When Y substituting for Hf in ScHfP2 in I41/amd (1 in 8) is calculated with HSE06, the density of states within about 0.4 eV of the Fermi energy is 0.250 states/eV per atom.
We ran BEEF-vdW on Cu10Sn3 in P63/m and found that its density of states within about 0.4 eV of the Fermi energy is 0.225 states/eV per atom.